formula, symmetry, case, method, electronic DOS in a window of about ±0.4 eV centered on the Fermi energy [states/eV per atom]
monoclinic IrSi4Ti3, Pm, "Bi substituting for Si (site 4 of 4), 6.25% Bi", optB86b-vdW, 0.583
monoclinic ordered Ge0.625Sn0.375, Pm, "Ga substituting for Sn (site 3 of 3), 8.33% Ga", DFT (PBEsol), 0.116